1. ILa2Zn2 [P-6m2]: PBEsol ρλ perpendicular to the c-axis 20.13 10⁻¹⁶ Ω m², c-axis resistivity scaling figure of merit (ρ0λ) 15.50 10⁻¹⁶ Ω m², ν_VRH 0.250, vL (polycrystal) 3.784 km/s, S-wave velocity of the polycrystalline material 2.184 km/s, θD^el 240.3 K
2. Ir3Zn [I4/mmm]: r2SCAN ρλ perpendicular to the c-axis 9.302 10⁻¹⁶ Ω m², c-axis resistivity scaling figure of merit (ρ0λ) 13.57 10⁻¹⁶ Ω m²